1. Nb₃Mo₂Ru in Cmmm, orthorhombic: r2SCAN+SOC electronic DOS in a window of about ±0.4 eV centered on the Fermi energy 0.539 states/eV per atom
2. Sb₄Te₃ in R3̄m, rhombohedral, niobium dopant on an antimony site (NbSb) (6-fold site), 1-in-28 replacement: DFT-LDA maximum atom-resolved spin moment 1.070 Bohr magnetons